Simulation summary

formula; symmetry; case; functional; perpendicular strain ε⊥ along the (001) normal [%]
tetragonal Pb4CGe3; P-4m2; under biaxial strain of +3% in the (001) plane; DFT (r2SCAN); -3.348